First-principles data

YbMgGa$_4$ in P$\bar{6}$m2, No. 187 was studied in HSE06+SOC, where its intrinsic electron or hole concentration at 300 K equals 1.1e+21 cm⁻³, its intrinsic electron or hole concentration at 600 K equals 1.1e+21 cm⁻³ and its intrinsic electron or hole concentration at 900 K equals 1.2e+21 cm⁻³.